Computed values

defect chalcopyrite CdIn₂Te₄ in I4̄, no. 82 by r2SCAN meta-GGA => B0 25 GPa
Ge₃P₄ in P4̄3m, no. 215 by r2SCAN meta-GGA => B0 64 GPa
cadmium zinc telluride (Cd₄ZnTe₅) in I4̄, no. 82 by r2SCAN+rVV10 => B0 44 GPa
Al₂Ge₄O₁₀(O₂) in P1̄, no. 2 by r2SCAN+rVV10 => B0 54 GPa
příbramite (CuSbSe₂) in Pnma, no. 62 by r2SCAN+rVV10 => B0 49 GPa
niobium germanide (Nb₂Ge) in I4/mcm, no. 140 by r2SCAN meta-GGA => B0 189 GPa
Zr5Te4 in I4/m by r2SCAN meta-GGA => B0 72 GPa
CdGa4As4S in R3m by r2SCAN+rVV10 => B0 72 GPa
magnesium manganese sulfide (Mg₄MnS₅) in I4̄, no. 82 by r2SCAN+rVV10 => B0 62 GPa
silver aluminum oxide (AgAlO₂) in P6₃/mmc, no. 194 by r2SCAN+U => B0 175 GPa
copper aluminum telluride (CuAlTe₂) in I4̄2d, no. 122 by r2SCAN meta-GGA => B0 56 GPa
Ti2AlGe3 in Amm2 by r2SCAN+rVV10 => B0 123 GPa
zincblende BePo by r2SCAN meta-GGA => B0 51 GPa
C15 HfMo₂ by r2SCAN meta-GGA => B0 205 GPa
strontium ruthenium germanide (SrRu₂Ge₂) in I4/mmm, no. 139 by r2SCAN meta-GGA => B0 83 GPa
Si₈Te₇Se in R3m, no. 160 by r2SCAN+rVV10 => B0 41 GPa